Computed values

Mg substitutional at the Ga site of freestanding single-layer GaSe | rev-vdW-DF2 (remark: not checked against measurements) | formation energy when neutral (from hcp Mg and solid Ga) 0.14 eV
hafnium ad-atom on a free-standing InSe sheet one layer thick | r2SCAN+rVV10 (remark: the same atoms are lower as another defect; not checked against measurements) | formation energy when neutral (from hcp Hf) 2.00 eV